Calculated properties

1. ordered Sc0.5Ga0.5N (space group R-3m, #166), biaxially strained by +1% in the (0001) plane: rSCAN total energy per atom referenced to zero strain 3.470 meV per atom, average in-plane stress (tensile positive) 5.346 GPa